First-principles data

1. B2 RuTi, (110) in-plane biaxial strain of +1.6%: PBE D(E) averaged from about 0.2 eV below to about 0.2 eV above E_F 0.277 states/eV per atom, average Fermi velocity 6.171 10⁵ m/s, strain energy 7.717 meV atom⁻¹, avg. in-plane stress (+ = tension) 5.210 GPa
2. orthorhombic CLi [Immm, no. 71], +2.4% (001) biaxial strain, out-of-plane dimension fixed: CHGNet 0.3.0+D3(BJ) (machine-learned potential) strain energy 4.910 meV atom⁻¹, avg. in-plane stress (+ = tension) 2.760 GPa
3. BiFeSbTe4, 2D slab: PBEsol net spin moment 0.5 μ_B/atom
4. tetragonal AlC2LuZn [P-4m2, no. 115]: PET-OMAD-S (machine-learned potential) (remark: without LO-TO splitting) maximum zone-center phonon frequency (no LO-TO splitting) 639 cm⁻¹